DFT results

InGaZnO4 in the amorphous phase, Ga atom (bonded to 6 O; 3.54 Å from the defect) at an O vacancy holding one H (charge -1; as H on metal; the missing O was bonded to 1 In, 1 Ga and 1 Zn; nearest metals In at 1.5 Å, Ga at 1.6 Å, Ga at 2.6 Å, Ga at 3.5 Å and Ga at 3.6 Å) by DFT-r2SCAN (remark: not checked against measurements; a learned potential made the glass; the structure isn't a minimum in HSE06; metals trap two of the electrons, and in HSE06 such forms are almost never as stable as charge +1; without the cell's charged background, about 0.2 eV higher per unit of positive charge; with the core hole its sign may differ) => initial-state Ga 1s binding-energy shift (relative to its element's mean in the defect-free film) -0.45 eV, initial-state Ga 1s binding-energy shift (relative to the same atom without the defect) 0.00 eV
non-crystalline Ga-Zn oxide of metal composition Ga:Zn = 5:1, Ga atom (bonded to 4 O; 3.63 Å from the defect) at an O vacancy holding two H (charge 0; as two H on metals; the missing O was bonded to 2 Ga and 2 Zn; nearest metals Zn at 1.8 Å, Ga at 2.0 Å, Ga at 2.1 Å, Zn at 2.3 Å and Ga at 3.3 Å) by DFT-r2SCAN (remark: not checked against measurements; a learned potential made the glass; with the core hole its sign may differ) => initial-state Ga 1s binding-energy shift (relative to its element's mean in the defect-free film) 0.36 eV, initial-state Ga 1s binding-energy shift (relative to the same atom without the defect) -0.02 eV
Ga2O3 in the amorphous phase, Ga atom (bonded to 5 O; 3.88 Å from the defect) at interstitial H (charge +1; as a hydroxyl; nearest metals Ga at 2.4 Å, Ga at 2.5 Å, Ga at 2.5 Å, Ga at 2.7 Å and Ga at 2.8 Å) by DFT-r2SCAN (remark: not checked against measurements; a learned potential made the glass; without the cell's charged background, about 0.2 eV higher per unit of positive charge; with the core hole its sign may differ) => initial-state Ga 1s binding-energy shift (relative to its element's mean in the defect-free film) -0.15 eV, initial-state Ga 1s binding-energy shift (relative to the same atom without the defect) 0.00 eV
non-crystalline Ga-Zn oxide of metal composition Ga:Zn = 1:1, Ga atom (bonded to 4 O; 2.84 Å from the defect) at interstitial H (charge -1; as a hydroxyl; nearest metals Ga at 2.4 Å, Zn at 2.4 Å, Ga at 2.7 Å, Ga at 2.8 Å and Ga at 2.8 Å) by DFT-r2SCAN (remark: not checked against measurements; a learned potential made the glass; metals trap two of the electrons, and in HSE06 such forms are almost never as stable as charge +1; includes a lasting rearrangement of the glass; without the cell's charged background, about 0.2 eV higher per unit of positive charge; with the core hole its sign may differ) => initial-state Ga 1s binding-energy shift (relative to its element's mean in the defect-free film) 0.14 eV, initial-state Ga 1s binding-energy shift (relative to the same atom without the defect) 0.10 eV
non-crystalline In-Ga oxide of metal composition In:Ga = 1:1, Ga atom (bonded to 4 O; 3.23 Å from the defect) at an O vacancy (charge 0; the missing O was bonded to 2 In and 1 Ga; nearest metals Ga at 1.5 Å, In at 1.7 Å, In at 2.7 Å, Ga at 3.1 Å and Ga at 3.2 Å) by DFT-r2SCAN (remark: not checked against measurements; a learned potential made the glass; with the core hole its sign may differ) => initial-state Ga 1s binding-energy shift (relative to its element's mean in the defect-free film) 0.06 eV, initial-state Ga 1s binding-energy shift (relative to the same atom without the defect) 0.16 eV
amorphous In-Ga-Zn oxide (In:Ga:Zn = 1:2:1), Ga atom (bonded to 4 O; 3.14 Å from the defect) at interstitial H (charge +1; as a hydroxyl; nearest metals Zn at 2.4 Å, Zn at 2.5 Å, Zn at 2.7 Å, Ga at 3.1 Å and Ga at 3.1 Å) by DFT-r2SCAN (remark: not checked against measurements; a learned potential made the glass; without the cell's charged background, about 0.2 eV higher per unit of positive charge; with the core hole its sign may differ) => initial-state Ga 1s binding-energy shift (relative to its element's mean in the defect-free film) 0.28 eV, initial-state Ga 1s binding-energy shift (relative to the same atom without the defect) 0.09 eV
amorphous mixed oxide of indium, gallium and zinc in the atomic proportions 1:3:2, Ga atom (bonded to 4 O; 3.76 Å from the defect) at interstitial H (charge +1; as a hydroxyl; nearest metals Ga at 2.4 Å, In at 2.7 Å, In at 2.7 Å, Ga at 3.0 Å and Zn at 3.3 Å) by DFT-r2SCAN (remark: not checked against measurements; a learned potential made the glass; without the cell's charged background, about 0.2 eV higher per unit of positive charge; with the core hole its sign may differ) => initial-state Ga 1s binding-energy shift (relative to its element's mean in the defect-free film) 0.13 eV, initial-state Ga 1s binding-energy shift (relative to the same atom without the defect) 0.06 eV